Hf on Zr's site next to La on Zr's site in monoclinic ZrO2 (P21/c) (charge 0, spin 1/2, about C1 symmetry, nucleus: Zr with 7 O at 2.01 to 2.35 Å, 2.12 Å from the atom with the most spin) was studied in DD-PBE0 on HSE06 geometries (remark: a lower, rearranged state exists; the isotropic part is numerically unsure by about 3 MHz; the isotropic part lacks core polarization), where its isotropic ⁹¹Zr hyperfine coupling a equals 13.5 MHz. Within PBEsol on HSE06 geometries, the Al_Hf–F_O center in ordered Hf0.5Zr0.5O2 (Pc) (polar orthorhombic phase, Hf and Zr in alternate (001) planes, charge -1, spin 1/2, on the O site with 2 Hf and 1 Zr at a mean 2.11 Å, about C1 symmetry, nucleus: Zr with 7 O at 2.07 to 2.26 Å, 3.52 Å from the atom with the most spin) (remark: hardly checked against measurements for such a metal; much of the isotropic part may be the PAW potential's error; the isotropic part is numerically unsure by about 3 MHz; the orbital term is left out, and may be large; the isotropic part lacks core polarization) is found to have an isotropic ⁹¹Zr hyperfine coupling a of -15.4 MHz.